amorphous Si3N4 with 4.3 NH2 and 4.3 NH per nm², reaction N-H* + MoO2Cl2 → N-MoO2Cl* + HCl at a full inhibitor layer of pivalic acid (bound by tBuCOOH + NH2* → C5H9O2* + NH3; 3.4 per nm²), less one molecule per cell,, 1.16 nm² cell, gas at 10 Pa by transition-state theory on rev-vdW-DF2//r2SCAN+rVV10 (remark: not checked against measurements; its edge-sharing tetrahedra may be unusually reactive; one patch of a glass that a learned potential made; the slab has a lower form; with estimated vibrations) → log₁₀ of the net reaction rate per surface site (s⁻¹) at 250 °C, side reactions ignored -7.0, log₁₀ of the net reaction rate per surface site (s⁻¹) at 400 °C, side reactions ignored -5.9, log₁₀ of the net reaction rate per surface site (s⁻¹) at 550 °C, side reactions ignored -5.1
Cu2O(100) surface bearing 5.6 bridging OH groups per nm², representing the native oxide of copper, reaction O-H* + Ru(EtCp)(dmpd) → O-Ru(dmpd)* + EtCpH (Ru(EtCp)(dmpd) = (2,4-dimethylpentadienyl)(ethylcyclopentadienyl)ruthenium), simulation cell cross-section 1.43 nm² by rev-vdW-DF2//r2SCAN+rVV10 (remark: not checked against measurements) → reaction energy from the separated reactants to the adsorbed products 0.35 eV, ΔE_rxn (separated reactants → separated products) 1.49 eV, E(separated products) − E(separated reactants), with the surface annealed 1.17 eV, ΔE_des (gaseous product) 1.14 eV
titanium trialuminide (I4/mmm, #139), tetragonal D0_22, Ti excess of 0.2 at.% by r2SCAN + dilute-defect thermodynamics (remark: this method missed its lab check on diffusion in compounds; uses lower magnetic states in which it wasn't relaxed) → apparent basal-plane diffusion activation energy at 300 °C, Ti antisite–vacancy complex mechanism, formation plus migration 3.19 eV
(105)[010] symmetric tilt GB in C11b-structure MoSi2 by PBEsol + Landauer transport (remark: the same calculation in r2SCAN missed its lab check on pure metals' clean boundaries; sensitive to the cell, as the crystal has few channels) → areal resistance 10.0 fΩ m², mean electron reflection probability 60.8 %, area-normalised Landauer conductance, G/A 0.06058 ×10¹⁵ S/m²